Cd3SSe2 in P-3m1, V_S^0 center, vs. pure elements, 24 atoms/cell by PBE (remark: doubtful: it includes the strain energy of another functional's geometry) → formation energy 1.81 eV
Si3C2Ge in P3m1, neutral Si interstitial, 24-atom cell, from the pure elements by PET-OMat-S (machine-learned potential) → formation energy 2.08 eV
Hf3Ti3C2N4 in Cm, neutral C vacancy (next to 2 Hf and 4 Ti), 36-atom cell, from the pure elements by PBEsol → formation energy 1.47 eV
Be12Pt in I4/mmm, V_Be^0 center (site 2 of 3), 52-atom host supercell, Pt-rich regime by PBE → formation energy 0.15 eV